| Compound | Symmetry | lab value | Functional | Remark | net magnetic moment μ [μB per atom] |
|---|---|---|---|---|---|
| delta-titanium dihydride | #225 | - | r2SCAN+D3 | - | 0.1 |
| KEuGeS₄ | #4 | - | r2SCANh | - | 0.9 |
| europium vanadate (EuVO₄) | #141 | - | r2SCAN meta-GGA | in its own antiferromagnetic order | 0.0 |
| rutile ferrous fluoride | #136 | FeF2 (amorphous): saturation moment per atom = 1.3 μB (film, approximate; saturated at high field, below 21 K, magnetization) | r2SCAN0 | in its own antiferromagnetic order | 0.0 |
| CdI2-type VCl2 | P-3m1 | - | HSE06 hybrid DFT | in its own antiferromagnetic order | 0.0 |
| spinel CdCr2Se4 | Fd-3m | saturation moment per atom = 0.803 μB (spinel) | r2SCAN+D3 | D3 may have made this false | 0.9 |
| Th3P4-type La₃S₄ | - | - | r2SCAN+D3 | - | 0.0 |
| Fe₂CoGa | #216 | Fe2CoGa (L2_1, Fm-3m): saturation moment per atom = 1.27 μB | r2SCANh | - | 1.8 |